1. RhTe2 in Pnnm, No. 58, [010] axis strained uniaxially by -0.5%: DFT (PBEsol) strain energy 0.257 meV atom⁻¹, axial stress under uniaxial loading (tensile positive) -0.637 GPa
2. Ba2ZrRuO6 in Fm-3m, No. 225, -2% (001) biaxial strain: DFT (PBE) (remark: doubtful) strain energy 13.17 meV atom⁻¹
3. CdI2-type MgBr2, +1% (0001) biaxial strain, out-of-plane dimension fixed: PBE+D3(BJ) strain energy 1.064 meV atom⁻¹, direction-averaged in-plane stress σip (positive for tension) 0.738 GPa
4. InAl2GaS6 in R3, No. 146, +2.4% (11-20) biaxial strain: DFT-LDA strain energy 10.14 meV atom⁻¹, direction-averaged in-plane stress σip (positive for tension) 3.769 GPa
5. HfZr3O8 in Pmm2, No. 25, [010] axis strained uniaxially by +2%: DFT (PBEsol) strain energy 3.038 meV atom⁻¹, axial stress under uniaxial loading (tensile positive) 4.578 GPa
6. GeSi5N8 in I-4, No. 82, +2.25% (100) biaxial strain, out-of-plane dimension fixed: DFT (PBE) strain energy 16.09 meV atom⁻¹, direction-averaged in-plane stress σip (positive for tension) 11.19 GPa
7. CuAu-ordered Ga2AsSb, +3% (001) biaxial strain: PET-OMat-S (machine-learned potential) strain energy 11.96 meV atom⁻¹, direction-averaged in-plane stress σip (positive for tension) 2.283 GPa
8. MgCd3Zn4O8 in P3m1, No. 156, +2.25% (0001) biaxial strain: DFT (PBE) strain energy 6.192 meV atom⁻¹, direction-averaged in-plane stress σip (positive for tension) 3.177 GPa
9. stannite Cu2CdSnSe4 in I-42m, -2.4% biaxial strain in the (001) plane: PET-OMAD-S (machine-learned potential) strain energy 4.929 meV atom⁻¹, direction-averaged in-plane stress σip (positive for tension) -1.407 GPa
10. ScBN2 in C2/m, No. 12, -2.4% (001) biaxial strain: SevenNet-l3i5 (machine-learned potential) strain energy 16.07 meV atom⁻¹, direction-averaged in-plane stress σip (positive for tension) -10.92 GPa
11. t-HfO2, -1% (110) biaxial strain: CHGNet 0.3.0+D3(BJ) (machine-learned potential) strain energy 1.778 meV atom⁻¹, direction-averaged in-plane stress σip (positive for tension) -2.878 GPa
12. Tl2Ga2SeTe3 in Fmm2, No. 42, -1% (100) biaxial strain: PET-OMat-S (machine-learned potential) strain energy 0.769 meV atom⁻¹, direction-averaged in-plane stress σip (positive for tension) -0.421 GPa
13. CdHg2ZnTe4 in Pmm2, No. 25, [001] axis strained uniaxially by +2.4%: rev-vdW-DF2 strain energy 1.307 meV atom⁻¹, axial stress under uniaxial loading (tensile positive) 0.556 GPa
14. Ge2Si2C in R3m, No. 160, -1% (0001) biaxial strain: MACE-MPA-0 (machine-learned potential) strain energy 1.311 meV atom⁻¹, direction-averaged in-plane stress σip (positive for tension) -1.204 GPa
15. In2GaAlN4 in Pm, +1% uniaxial strain along [010]: GFN1-xTB (tight binding) strain energy 0.461 meV atom⁻¹, axial stress under uniaxial loading (tensile positive) 0.992 GPa
16. Ga3AlN4 in Cm, No. 8, -3% (010) biaxial strain: GFN1-xTB (tight binding) strain energy 14.70 meV atom⁻¹, direction-averaged in-plane stress σip (positive for tension) -6.281 GPa
17. C15 ZrW2, [111] axis strained uniaxially by -1.2%: PET-MAD-S 1.6 (machine-learned potential) strain energy 2.124 meV atom⁻¹, axial stress under uniaxial loading (tensile positive) -3.102 GPa
18. TiTa in Cmmm, -2.4% uniaxial strain along [100]: EAM (force field) strain energy 2.080 meV atom⁻¹, axial stress under uniaxial loading (tensile positive) -1.517 GPa
19. Ti2Si3C5 in R3m, No. 160, [1-100] axis strained uniaxially by -0.8%: SevenNet-l3i5+D3(BJ) (machine-learned potential) strain energy 0.511 meV atom⁻¹, axial stress under uniaxial loading (tensile positive) -1.815 GPa
20. In3AlAs4 in R3m, No. 160, +1.5% (0001) biaxial strain: DFT (PBE) strain energy 4.282 meV atom⁻¹, direction-averaged in-plane stress σip (positive for tension) 1.600 GPa
21. LiH in Fm-3m, No. 225, -2.4% (111) biaxial strain: DFT (PBE) strain energy 3.223 meV atom⁻¹, direction-averaged in-plane stress σip (positive for tension) -2.787 GPa
22. CuPt-ordered InGaSb2, [11-20] axis strained uniaxially by -1%: AM05 (remark: doubtful: it includes the strain energy of another functional's geometry) strain energy 1.001 meV atom⁻¹
23. TiSn2S2Se4 in P3m1, -1% uniaxial strain along [11-20]: CHGNet 0.3.0+D3(BJ) (machine-learned potential) strain energy 0.288 meV atom⁻¹, axial stress under uniaxial loading (tensile positive) -0.386 GPa
24. CuTlSe2 in I-42d, -0.75% biaxial strain in the (110) plane: DFT (PBEsol) strain energy 0.866 meV atom⁻¹, direction-averaged in-plane stress σip (positive for tension) -0.679 GPa